[r2SCAN+rVV10] a free-standing (111) film of 5 cation layers cut from brookite (Pbca) TiO2, indexed on a 9.2 × 5.4 × 5.1 Å cell, bare (remark: not checked against measurements; these methods wrongly put other TiO2 phases below rutile): energy relative to the bulk rutile (P42/mnm) phase = 265.3 meV per cation, energy of the crystal that it was cut from relative to the bulk rutile (P42/mnm) phase = -15.8 meV per cation